First-principles data

Au [No. 225], hop of a single Rh impurity into an adjacent Au vacancy, jump vector (0, 0.5, 0.5) in fractional coordinates, jump length 2.92 Å
functional: RPBE + a wind-force scattering model
remark: the same calculation in r2SCAN missed its lab check; may depend on the cell's size
electron-wind coefficient K = Z*_wind ρ for current along the jump (negative for a push along the electron flow): -265 μΩ·cm

Nb [No. 229], hop of a single Hf impurity into an adjacent Nb vacancy, jump vector (0.5, 0.5, 0.5) in fractional coordinates, jump length 2.86 Å
functional: LAK + a wind-force scattering model
remark: the same calculation in r2SCAN missed its lab check; its sign is often wrong in transition metals
electron-wind coefficient K = Z*_wind ρ for current along the jump (negative for a push along the electron flow): 81 μΩ·cm

AuAl [No. 11], jump of one matrix aluminum atom into an adjacent vacant aluminum site, hop of 3.43 Å from Al Wyckoff position 2e (closest atom Au, 2.61 Å away) to a symmetry-equivalent position, Δr = (0, -1, 0) in reduced coordinates of the β = 92° cell
functional: LAK + a wind-force scattering model
remark: the same calculation in r2SCAN missed its lab check; the jump passes through an intermediate minimum
electron-wind coefficient K = Z*_wind ρ for current along the jump (negative for a push along the electron flow): -110 μΩ·cm

Ru [No. 194], hop of a single Ga impurity into an adjacent Ru vacancy, jump vector (1, 1, 0) in fractional coordinates, jump length 2.7 Å
functional: PBEsol + a wind-force scattering model
remark: the same calculation in r2SCAN missed its lab check; its sign is often wrong in transition metals
electron-wind coefficient K = Z*_wind ρ for current along the jump (negative for a push along the electron flow): 61 μΩ·cm

Mo [No. 229], hop of a single Ru impurity into an adjacent Mo vacancy, jump vector (0.5, 0.5, 0.5) in fractional coordinates, jump length 2.73 Å
functional: r2SCAN + a wind-force scattering model
remark: this method missed its lab check; its sign is often wrong in transition metals
electron-wind coefficient K = Z*_wind ρ for current along the jump (negative for a push along the electron flow): -144 μΩ·cm

Al [No. 225], hop of a single Zn impurity into an adjacent Al vacancy, jump vector (0, 0.5, 0.5) in fractional coordinates, jump length 2.83 Å
functional: RPBE + a wind-force scattering model
remark: the same calculation in r2SCAN missed its lab check
electron-wind coefficient K = Z*_wind ρ for current along the jump (negative for a push along the electron flow): -73 μΩ·cm

Al5Mo [No. 167], jump of one matrix aluminum atom into an adjacent vacant aluminum site, migration path within the Al 18e sublattice, length 2.79 Å, fractional vector [-0.66, -0.34, 0]
functional: r2SCAN + a wind-force scattering model
remark: this method missed its lab check; its sign is often wrong in transition metals
electron-wind coefficient K = Z*_wind ρ for current along the jump (negative for a push along the electron flow): -28 μΩ·cm

Ta [No. 229], hop of a single In impurity into an adjacent Ta vacancy, jump vector (0.5, 0.5, 0.5) in fractional coordinates, jump length 2.86 Å
functional: RPBE + a wind-force scattering model
remark: the same calculation in r2SCAN missed its lab check; its sign is often wrong in transition metals
electron-wind coefficient K = Z*_wind ρ for current along the jump (negative for a push along the electron flow): 85 μΩ·cm

LuSi [Cmcm], jump of one host Si atom into a neighboring Si vacancy, 4.13 Å jump with fractional vector -1, 0, 0
functional: PBEsol + a wind-force scattering model
remark: the same calculation in r2SCAN missed its lab check; its sign is often wrong in transition metals
electron-wind coefficient K = Z*_wind ρ for current along the jump (negative for a push along the electron flow): -220 μΩ·cm

Rh [No. 225], hop of a single Ni impurity into an adjacent Rh vacancy, jump vector (0, 0.5, 0.5) in fractional coordinates, jump length 2.69 Å
functional: PBEsol + a wind-force scattering model
remark: the same calculation in r2SCAN missed its lab check; not relaxed in its magnetic state; the calculated sign isn't robust; its sign is often wrong in transition metals
electron-wind coefficient K = Z*_wind ρ for current along the jump (negative for a push along the electron flow): -16 μΩ·cm

Mo3Si [No. 223], jump of one matrix molybdenum atom into an adjacent vacant molybdenum site, jump vector (0.5, 0.25, -0.25) in fractional coordinates, jump length 2.99 Å
functional: r2SCAN + a wind-force scattering model
remark: this method missed its lab check; its sign is often wrong in transition metals
electron-wind coefficient K = Z*_wind ρ for current along the jump (negative for a push along the electron flow): -78 μΩ·cm

W5Si3 [No. 140], jump of one matrix silicon atom into an adjacent vacant silicon site, 3.79 Å hop from Si 4a to Si 8h, jump vector (0.33, -0.17, -0.25) in fractional coordinates
functional: LAK + a wind-force scattering model
remark: the same calculation in r2SCAN missed its lab check; its sign is often wrong in transition metals
electron-wind coefficient K = Z*_wind ρ for current along the jump (negative for a push along the electron flow): 91 μΩ·cm

Ag [No. 225], hop of a single Ti impurity into an adjacent Ag vacancy, jump vector (0, 0.5, 0.5) in fractional coordinates, jump length 2.9 Å
functional: PBEsol + a wind-force scattering model
remark: the same calculation in r2SCAN missed its lab check; the functionals differ widely; not relaxed in its magnetic state
electron-wind coefficient K = Z*_wind ρ for current along the jump (negative for a push along the electron flow): -601 μΩ·cm

Cu2Al3 [No. 164], jump of one matrix copper atom into an adjacent vacant copper site, jump vector (0.33, 0.67, -0.68) in fractional coordinates, jump length 4.14 Å
functional: PBEsol + a wind-force scattering model
remark: the same calculation in r2SCAN missed its lab check; the jump passes through an intermediate minimum
electron-wind coefficient K = Z*_wind ρ for current along the jump (negative for a push along the electron flow): -86 μΩ·cm

HfSi [Pnma], jump of one host Hf atom into a neighboring Hf vacancy, 3.33 Å jump with fractional vector -0.35, 0.5, 0.25
functional: r2SCAN + a wind-force scattering model
remark: this method missed its lab check; its sign is often wrong in transition metals
electron-wind coefficient K = Z*_wind ρ for current along the jump (negative for a push along the electron flow): -87 μΩ·cm
electron-wind coefficient K = Z*_wind ρ for current along a (negative for a push along the electron flow): -73 μΩ·cm
wind-force coefficient for electromigration, K = ρZ*_wind, with j ∥ b (negative = force in the direction of electron flow): -115 μΩ·cm

ZrSi2 [No. 63], jump of one matrix silicon atom into an adjacent vacant silicon site, Si(4c) → Si(4c) jump between equivalent sites, d = 2.39 Å, fractional displacement (0, -0.1, -0.5), site with nearest neighbor Si at 2.39 Å
functional: RPBE + a wind-force scattering model
remark: the same calculation in r2SCAN missed its lab check; the calculated sign isn't robust; its sign is often wrong in transition metals
electron-wind coefficient K = Z*_wind ρ for current along the jump (negative for a push along the electron flow): -21 μΩ·cm